DFT results

We ran r2SCAN meta-GGA on tetragonal AgCuAl2Se4 (#121) and found that its lattice contribution to the thermal conductivity along a at 300 K (Boltzmann transport, r2SCAN functional) is 2.67 W/m-K, its lattice contribution to the thermal conductivity along b at 300 K (Boltzmann transport, r2SCAN meta-GGA) is 2.67 W/m-K, its c-axis lattice thermal conductivity at 300 K from the Boltzmann transport equation with r2SCAN is 1.64 W/m-K, its κ-weighted median phonon MFP (r2SCAN, BTE, 300 K) is 27.4 nm, its isotopically pure average lattice thermal conductivity at 300 K (r2SCAN, BTE) is 2.34 W/m-K and its τ_4ph⁻¹/τ_tot⁻¹ for heat-carrying modes (r2SCAN-BTE, T = 300 K) is 21.0 %.
We ran r2SCAN+rVV10 on WTeSe (P-3m1) and found that its lattice contribution to the thermal conductivity along a at 300 K (Boltzmann transport, r2SCAN functional) is 32.11 W/m-K, its lattice contribution to the thermal conductivity along b at 300 K (Boltzmann transport, r2SCAN meta-GGA) is 32.11 W/m-K, its c-axis lattice thermal conductivity at 300 K from the Boltzmann transport equation with r2SCAN is 1.05 W/m-K, its κ-weighted median phonon MFP (r2SCAN, BTE, 300 K) is 119.6 nm, its isotopically pure average lattice thermal conductivity at 300 K (r2SCAN, BTE) is 22.60 W/m-K and its τ_4ph⁻¹/τ_tot⁻¹ for heat-carrying modes (r2SCAN-BTE, T = 300 K) is 2.6 %.